[r²SCAN+rVV10] Ba,Mo-codoped polar orthorhombic HfO2 (Pca2₁) with 3.12% Ba and 3.12% Mo on the cation sites, σ = 0, single SQS configuration, Hf30BaMoO64: volume per cation site = 33.62 Å³, mean polar displacement of the anions from their fluorite sites = 0.283 Å